Simulation summary

[LDA] Fe3CoB2 (space group Fmm2), in-plane biaxial strain of +1.6%, (010)-oriented, i.e. {110} in the tetragonal setting: electronic DOS in a window of about ±0.4 eV centered on the Fermi energy = 0.897 states/eV per atom, spin polarization ratio near the Fermi energy = -10.42 %, largest atomic spin magnetic moment = 1.596 Bohr magnetons
[GGA-PBEsol] Rb2AgSb (space group Cmcm), Mg substituting for Ag, 12.5% Mg (remark: doubtful): total magnetization of the cell = 0.499 Bohr magnetons, largest atomic spin magnetic moment = 0.016 Bohr magnetons